RPBE//rev-vdW-DF2 run on dissociation of adsorbed SiH2I2 into adsorbed SiH2I and I on the Br-covered, Si-terminated TaSi2(10-12) surface (7.9 Br nm⁻²), surface cell area 1.53 nm² (remark: not checked against measurements; the surface itself rearranges; an adsorbed state may be short-lived; it may split as it lands; the layer rearranges into a higher form than its reference, and a lower one may exist; the layer has a lower arrangement that the search missed; may include a further rebuilding of the surface) finished: reaction energy (each species adsorbed separately) = 1.84 eV
rev-vdW-DF2 run on H transfer from adsorbed CH2CHCHC to the Si/Ti-terminated C54-TiSi2(131) surface (unit cell with a < b < c) to give CHCHCHC* and H* (remark: not checked against measurements) finished: reaction energy (each species adsorbed separately) = -0.03 eV
PBE0-D3(BJ) on r2SCAN+rVV10 geometries run on organosilicate glass (SiCOH) with CH2 as a quarter of its bridges (modelled as Si32C16O48H32), reaction Si-C + H2S → Si-SH + H-C of one molecule with one Si-C bond, at one 1.85 Å bond picked for a low transition state, with the attacked Si bonded to 2 O and 2 C, and the leaving C to 2 H and 2 Si at angles of 106°, 111° and 114° to the bond (remark: the same calculation in r2SCAN+rVV10 missed its lab check on reaction energies; the glass is a bond-switching model) finished: reaction energy (from the free gas and the empty glass, negative if favourable) = 0.25 eV
r2SCAN+rVV10//rev-vdW-DF2 run on AlClI3(ads) → AlClI2(ads) + I(ads) on Al/Cu-terminated θ-CuAl2(101) (remark: this method puts whole depositions too far uphill) finished: reaction energy (each species adsorbed separately) = -1.17 eV
r2SCAN+rVV10//rev-vdW-DF2 run on reaction cyclo[CH(Si)CHCHCHCH]* → (Cp)* + Si* on Si-terminated Mo5Si3(110) (remark: not checked against measurements) finished: reaction energy (each species adsorbed separately) = 0.52 eV
RPBE//r2SCAN+rVV10 run on TiN(111) where the next N layer is entirely NH, reaction N-H* + WF6 → N-WF5* + HF (first ligand exchange), 0.93 nm² surface cell (remark: not checked against measurements; a structure isn't fully relaxed) finished: reaction energy (from the separated reactants to the adsorbed products, before desorption) = 1.35 eV, desorption energy of the gaseous product = 0.29 eV
r2SCAN+rVV10 run on Si-rich a-SiN:H with 13 at.% H (Si52N56H16 model), reaction Si-H + HBr → Si-Br + H2 of one molecule with one Si-H bond, r(Si–H) = 1.48 Å, one bond selected for low ETS, attacked Si CN = 1 (H) + 3 (N), leaving H CN = 1 (Si) (remark: this method missed its lab check on reaction energies; the glass is a bond-switching model) finished: reaction energy (from the free gas and the empty glass, with the by-product removed to the gas, negative if favourable) = -0.67 eV
r2SCAN+rVV10//rev-vdW-DF2 run on reaction SiH4* + I* → SiH3* + HI* on the Si/Ti-terminated Ti5Si3(0001) surface (remark: not checked against measurements; run without spin, with rev-vdW-DF2's change with spin added; the program warned about an electronic state) finished: reaction energy (each species adsorbed separately) = 2.61 eV
r2SCAN+rVV10 run on clean AlAs(001)-c(4×4)β, reaction PH3(g) → PH2* + H* (dissociative adsorption) at the two atoms of one dimer (bare As and bare As), the dimer is the middle one of its block, 1.28 nm² cell (remark: not checked against measurements; other bonds change too) finished: reaction energy (from the separated reactants to the product) = 1.07 eV
r2SCAN+rVV10//rev-vdW-DF2 run on reaction HI* → H* + I* on Ru/Si-terminated CsCl-type RuSi(110) precovered with 5.1 I per nm², surface cell area 0.97 nm² (remark: not checked against measurements; the layer rearranges into a higher form than its reference, and a lower one may exist) finished: reaction energy (each species adsorbed separately) = -0.20 eV
r2SCAN+rVV10 run on InGaZnO4 in the amorphous state, reaction Zn-O + HCl → Zn-Cl + H-O of one molecule with one Zn-O bond, lowest obtained in a survey of bonds of the same type (remark: this method missed its lab check on reaction energies; a learned potential made the glass; the search is unsure in glasses with a metal; the attacked bond doesn't fully break) finished: reaction energy (from the free gas and the empty glass, negative if favourable) = -1.14 eV
RPBE//r2SCAN+rVV10 run on Si3N4 (amorphous, surface NH2: 4.3 nm⁻², surface NH: 4.3 nm⁻²), etch step (*N)3Si(OH) + H2O(g) → (*N)2Si(OH)2 + *NH (H2O breaking the Si-N back bond, with a neighbouring group of the surface as the proton's relay), reacting Si: initial d(Si-O) = 1.65 Å, d(Si-N) = 1.73, 1.78, 1.79 Å, 1.73 Å bond broken, 1.16 nm² supercell (remark: not checked against measurements; its edge-sharing tetrahedra may be unusually reactive; one patch of a glass that a learned potential made; one site of one small amorphous model; the surface is metastable, as it has a lower form) finished: reaction energy (from the separated reactants to the product) = 0.32 eV
HSE06-D3(BJ)//r2SCAN+rVV10 run on bare Ge(111), with adatoms and rest atoms (2×2), etch step ClF3(g) → ClF (near the surface, with no covalent bond to it) + 2 F (each on 1 Ge) (ClF3 breaking its Cl-F bond), 1.66 nm² surface cell (remark: not checked against measurements) finished: reaction energy (from the separated reactants to the product) = -5.85 eV
RPBE//r2SCAN+rVV10 run on clean Ge(001)-2×1, reaction GeH4(g) → GeH3* + H* (dissociative adsorption; GeH3 goes to the B atom and H to the Ge atom) at the two atoms of one dimer (bare Ge and bare B), 2.56 nm² cell (remark: not checked against measurements; one fragment hasn't reached its own site; other bonds change too) finished: reaction energy (from the separated reactants to the product) = -0.63 eV
optB88-vdW//rev-vdW-DF2 run on surface reaction CH3C_ads → CH2C_ads + H_ads on single-crystal Ir(100) (remark: not checked against measurements) finished: reaction energy (each species adsorbed separately) = 0.16 eV
rev-vdW-DF2//r2SCAN+rVV10 run on otherwise clean GaAs(110), reaction AsH2* + H* → AsH* + H2(g) (elimination from an adsorbed fragment; the group's H leaves with the other site's H, and its As atom bonds to that site) at two bonded surface atoms (Ga-AsH2 and As-H), 1.35 nm² cell (remark: not checked against measurements) finished: reaction energy (to the separated products) = 0.47 eV
rev-vdW-DF2//r2SCAN+rVV10 run on amorphous SiO2 (4.1 OH/nm²), etch step (*O)2SiF(OH) + HF(g) + NH3(g) → (*O)2SiF2 + H2O(g) + NH3(g) (HF replacing OH, with NH3 as the proton's relay), four-coordinate silicon site, initial bond distances 1.59 Å to fluorine and 1.59, 1.61 and 1.63 Å to oxygen, 1.45 nm² cell (remark: not checked against measurements; one patch of a glass that a learned potential made; one site of one small amorphous model; the reference surface relaxed to a lower form; the surface is metastable, as it has a lower form) finished: reaction energy (from the separated reactants to the separated products) = -0.20 eV
r2SCAN+rVV10//rev-vdW-DF2 run on elementary step CH3CH* → CH3* + CH* on RuAl(110) with mixed Al/Ru termination (remark: not checked against measurements; the slab's lower magnetic state isn't used) finished: reaction energy (each species adsorbed separately) = -0.37 eV
RPBE//rev-vdW-DF2 run on loss of one Cl atom from adsorbed AlClI to the surface, forming AlI* and Cl*, on Al-terminated NiAl(100) (remark: this method puts whole depositions too far uphill) finished: reaction energy (each species adsorbed separately) = -0.61 eV
rev-vdW-DF2 run on reaction Al(CH3CH(CH2)CH3)Cl* → AlCl* + CH3CH(CH2)CH3* on Al/Cu-terminated η2-CuAl(001) (axes b < c < a) (remark: this method puts whole depositions too far uphill) finished: reaction energy (each species adsorbed separately) = -0.01 eV
r2SCAN+rVV10 run on ZrO2 in the amorphous state, reaction Zr-O + CH3OH → Zr-OCH3 + H-O of one molecule with one Zr-O bond, mean of representative bonds, n = 3 (remark: this method missed its lab check on reaction energies; a learned potential made the glass; the search is unsure in glasses with a metal; many such bonds gave no path; at some sites the attacked bond doesn't fully break) finished: reaction energy (from the free gas and the empty glass, negative if favourable) = 2.17 eV
RPBE//rev-vdW-DF2 run on dissociation of adsorbed cyclo[CH2CH2CH2CH2CH2] into cyclo[CH2CH2CH2CH2CH]* and H* on Rh(100) (remark: not checked against measurements) finished: reaction energy (each species adsorbed separately) = 0.26 eV
rev-vdW-DF2 on r2SCAN+rVV10 geometries run on Si2N2O in the amorphous state, reaction Si-N + CH3OH → Si-OCH3 + H-N of one molecule with one Si-N bond, cleavage of one 1.73 Å bond selected for a low-lying TS, attacked Si coordinated to 1 O and 3 N, departing N to 3 Si at 93° and 156° relative to the cleaved bond (remark: the same calculation in r2SCAN+rVV10 missed its lab check on reaction energies; a learned potential made the glass; the attacked bond doesn't fully break) finished: reaction energy (from the free gas and the empty glass, negative if favourable) = 0.21 eV
RPBE//rev-vdW-DF2 run on the reaction CCHCHCHCCHCHC* → CCHCHCCCHCHC* + H* on Pt(111) (remark: not checked against measurements) finished: reaction energy (each species adsorbed separately) = -0.25 eV
r2SCAN+rVV10//rev-vdW-DF2 run on HCl(ads) → Cl(ads) + H(ads) on Mo(321) with 7.2 Cl atoms per nm² preadsorbed, surface cell area 1.11 nm² (remark: not checked against measurements) finished: reaction energy (each species adsorbed separately) = -2.29 eV
optB88-vdW//rev-vdW-DF2 run on reaction Ni(tmeda)(C2H4)Cl* → Ni(tmeda)Cl* + C2H4* on Ni(111), tmeda: tetramethylethylenediamine (remark: this method puts whole depositions too far uphill) finished: reaction energy (each species adsorbed separately) = -0.71 eV
r2SCAN+rVV10 run on amorphous HfO2 surface with 6.7 OH groups per square nanometer, reaction O-ZrCl3* + H2O → O-ZrCl2(OH)* + HCl (co-reactant's ligand exchange; following O-H* + ZrCl4 → O-ZrCl3* + HCl; the grafted Zr is bonded to one O and one OH of the surface), 1.19 nm² supercell (remark: not checked against measurements; one patch of a glass that a learned potential made) finished: reaction energy (from the separated reactants to the separated products) = 0.41 eV, reaction energy (from the separated reactants to the separated products, at the best site found) = 0.00 eV, reaction energy (from the separated reactants to the adsorbed products, before desorption) = -0.04 eV, desorption energy of the gaseous product = 0.45 eV
rev-vdW-DF2 run on reaction Hf(NH2)CpCl3* → HfCpCl3* + NH2* on Hf/N-terminated HfN(100) (remark: this method puts whole depositions too far uphill) finished: reaction energy (each species adsorbed separately) = 0.11 eV
HSE06-D3(BJ)//r2SCAN+rVV10 run on hydroxylated rutile SnO2(110) (4.7 terminal OH nm⁻², 4.7 bridging OH nm⁻²), reaction O-Sn(NMe2)3* → O-Sn(NMe2)(NMeCH2)* + HNMe2 (hydrogen transfer between ligands; following O-H* + Sn(NMe2)4 → O-Sn(NMe2)3* + HNMe2; the grafted Sn is bonded to one O and one OH of the surface), 1.29 nm² surface cell (remark: not checked against measurements; a structure isn't fully relaxed; sensitive to the slab's thickness; the starting surface has a lower form) finished: reaction energy (to the separated products, at the best site found) = 1.97 eV
HSE06-D3(BJ)//r2SCAN+rVV10 run on Si(100)-(2×1), with one F on each dimer atom, etch step (*Si)2(*SiF)SiF + Cl2(g) → (*Si)2SiClF + *SiClF (Cl2 breaking the Si-Si dimer bond), 1.18 nm² cell (remark: not checked against measurements; the molecule's second half may instead land elsewhere or escape) finished: reaction energy (from the separated reactants to the product) = -3.62 eV
r2SCAN+rVV10//rev-vdW-DF2 run on dissociation of adsorbed cyclo[CH(SiH)CHCHCHCH] into adsorbed cyclo[CH(Si)CHCHCHCH] and adsorbed H on the Ni/Si-terminated NiSi(010) slab (axis convention b < a < c) (remark: not checked against measurements) finished: reaction energy (each species adsorbed separately) = -0.08 eV
ωB97M-V//r2SCAN+rVV10 run on β-ZrF4(100), ligand transfer F* + SiCl4 → Cl* + SiFCl3, which hands Cl to a top Zr atom (originally bonded to 6 F; already with 2 Cl in place of as many F), 1.54 nm² cell (remark: not checked against measurements; other bonds change too) finished: reaction energy (from the separated reactants to the separated products) = -0.21 eV